DFT-r2SCAN gives Ti diffusion along the Σ5(210)[001] symmetric tilt GB in bcc W (remark: this method missed its lab check) an energy of the segregated solute minus that at its most stable site in bulk W of -0.09 eV.